formula  symmetry  system  method  result
tetragonal U2N2Te  I4/mmm  O on the N site (ON), 1 in 10  SOGGA  density of states within about 0.4 eV of the Fermi level 1.627 states/eV per atom; spin polarisation near the Fermi level 87.44 %; net spin moment of the cell 20.95 μB; largest spin moment on one atom 2.029 μB
La4In2O  I4/mmm  -  MVS  density of states within about 0.2 eV of the Fermi level 0.585 states/eV per atom